DFT results

With PET-MAD-S 1.6 (machine-learned potential), we obtain for orthorhombic Sr2Bi3 intermetallic [Immm] a bulk modulus of 37 GPa.

With EAM (force field), we obtain for monoclinic Ag10Cu3Au intermetallic [Pm] a bulk modulus of 112 GPa.

With PET-MAD-S 1.6 (machine-learned potential), we obtain for antifluorite K2Po a bulk modulus of 12 GPa.

With MACE-MPA-0 (machine-learned potential), we obtain for monoclinic Fe2AsPSe2 [P21] a bulk modulus of 136 GPa.

Calculations on rhombohedral Mg2Cd3SeTe4 [R3m] with MACE-MPA-0 (machine-learned potential) yield a bulk modulus of 35 GPa.

Calculations on orthorhombic AgCu9 intermetallic [Pmmm] with MACE-MPA-0 (machine-learned potential) yield a bulk modulus of 124 GPa.

Calculations on tetragonal lanthanum thallium sulfide La5TlS4 [I4/m] with PET-MAD-S 1.6 (machine-learned potential) yield a bulk modulus of 74 GPa.

With PET-OMat-S (machine-learned potential), we obtain for rhombohedral CoPdNi5 intermetallic [R3m] a bulk modulus of 196 GPa.

With DFT (PBEsol), we obtain for tetragonal Co2NiAg intermetallic [I4/mmm] a bulk modulus of 192 GPa.

Calculations on monoclinic Mg2Au9 intermetallic [C2/m] with SevenNet-0 (machine-learned potential) yield a bulk modulus of 117 GPa.

Calculations on cubic strontium rhenium fluoride SrReF6 [Fm-3m] with SevenNet-0+D3(BJ) (machine-learned potential) yield a bulk modulus of 62 GPa.

With N12, we obtain for monoclinic SrTeO4 [C2/c] a bulk modulus of 70 GPa.